When initially bare rutile TiO2(110), after replacing 5.2 O per nm² by S (1.15 nm² cell) is calculated with HSE06//r2SCAN+rVV10 (remark: sensitive to the slab's thickness), the E_HOMO of the slab's top half (vs. vacuum level) is -7.38 eV and the LUMO level of the upper half of the slab relative to vacuum is -5.19 eV.
When F-modified m-ZrO2(001) with 7.5 nm⁻² bridge-bonded F, after 2:1 F-for-O substitution of 5.6 O nm⁻² (1.07 nm² cell) is calculated with HSE06//r2SCAN+rVV10, the E_HOMO of the slab's top half (vs. vacuum level) is -10.37 eV and the LUMO level of the upper half of the slab relative to vacuum is -4.72 eV.
When the surface formed by adsorbing HBr on bare rutile SnO2(110) at an areal density of 0.8 nm⁻² (1.29 nm² cell) is calculated with r2SCAN+rVV10 (remark: sensitive to the slab's thickness), the E_HOMO of the slab's top half (vs. vacuum level) is -7.76 eV and the LUMO level of the upper half of the slab relative to vacuum is -6.34 eV.
When the GaN(10-10) surface carrying 12.2 adsorbed chlorine atoms per nm², with no adsorbates beforehand (0.99 nm² cell) is calculated with HSE06//r2SCAN+rVV10 (remark: a rebuilt layer, which a real surface needn't reach), the E_HOMO of the slab's top half (vs. vacuum level) is -7.72 eV and the LUMO level of the upper half of the slab relative to vacuum is -4.23 eV.